Computed values

1. AlGaP₂ (space group R3m): SevenNet-0 (machine-learned potential) minimum optical phonon frequency ω_min at the Γ point (imaginary modes negative) 90.87 cm-1
2. RuAl2 (space group I4/mmm): revPBE minimum optical phonon frequency ω_min at the Γ point (imaginary modes negative) 240.7 cm-1
3. GaInAsSb (space group Pmm2): PET-OMAD-S (machine-learned potential) minimum optical phonon frequency ω_min at the Γ point (imaginary modes negative) 49.70 cm-1
4. Rb₄HCl₃ (space group P4/mmm): PBEsol+D3 minimum optical phonon frequency ω_min at the Γ point (imaginary modes negative) 25.26 cm-1
5. Al₅ScN₆ (space group C2/m), uniaxial strain ε = +1% along [010]: PBEsol minimum optical phonon frequency ω_min at the Γ point (imaginary modes negative) 246.3 cm-1, average ε∞ 6.106, zero-frequency electronic refractive index (directional average) 2.471
6. GeS, 2D form: MACE-MPA-0 (machine-learned potential) minimum optical phonon frequency ω_min at the Γ point (imaginary modes negative) 82.75 cm-1
7. Cd₃SSeTe (space group Cm): PET-OMAD-S (machine-learned potential) minimum optical phonon frequency ω_min at the Γ point (imaginary modes negative) 35.20 cm-1
8. SnSi₁₁ (space group P-4m2), +3% equibiaxial strain in (001), other strain components zero: r²SCAN minimum optical phonon frequency ω_min at the Γ point (imaginary modes negative) 74.85 cm-1
9. Ge₃Si₂C (space group P3m1): GFN1-xTB (tight binding) minimum optical phonon frequency ω_min at the Γ point (imaginary modes negative) 57.51 cm-1
10. antiperovskite GaCr₃N, -3.6% equibiaxial strain in (001), other strain components zero: r²SCAN minimum optical phonon frequency ω_min at the Γ point (imaginary modes negative) -26.90 cm-1
11. Ga₄TeSeS₂ (space group P3m1): PET-OMAD-S+D3(BJ) (machine-learned potential) minimum optical phonon frequency ω_min at the Γ point (imaginary modes negative) 24.56 cm-1
12. Cd4S3Se (space group Pmm2): r²SCAN minimum optical phonon frequency ω_min at the Γ point (imaginary modes negative) 41.05 cm-1
13. dhcp Cu: EAM (force field) minimum optical phonon frequency ω_min at the Γ point (imaginary modes negative) 67.24 cm-1
14. Si₃Ge₅ (space group P-43m): GFN1-xTB (tight binding) minimum optical phonon frequency ω_min at the Γ point (imaginary modes negative) 69.58 cm-1
15. SmLa (space group R-3m): MACE-MPA-0 (machine-learned potential) minimum optical phonon frequency ω_min at the Γ point (imaginary modes negative) 45.43 cm-1
16. NbW2Ta (space group P4mm): PET-OMat-S (machine-learned potential) minimum optical phonon frequency ω_min at the Γ point (imaginary modes negative) 111.9 cm-1